Simulation summary

When Sc incorporated on the Si sublattice neighboring a native C interstitial in 4H-carborundum (4H polytype, charge -2, spin 1/2, on the quasi-cubic site of Si, about Cs symmetry, nucleus: C with 4 Si at 1.87 to 1.90 Å, 3.04 Å from the atom with the most spin, mean of 2 alike) is calculated with r2SCAN on HSE06 geometries, the site spin magnetisation (Voronoi-cell integration) is 0.013 electrons.

When N incorporated on the O sublattice neighboring Zr incorporated on the Hf sublattice in monoclinic hafnium(IV) oxide (P2_1/c) (charge 0, spin 1/2, on the O site with 3 Hf at a mean 2.08 Å, about C1 symmetry, nucleus: Hf with 6 O at 2.06 to 2.26 Å and 1 N at 2.11 Å, 2.11 Å from the atom with the most spin) is calculated with DD-PBE0 on HSE06 geometries (remark: this charge is never the stable one), the site spin magnetisation (Voronoi-cell integration) is 0.006 electrons.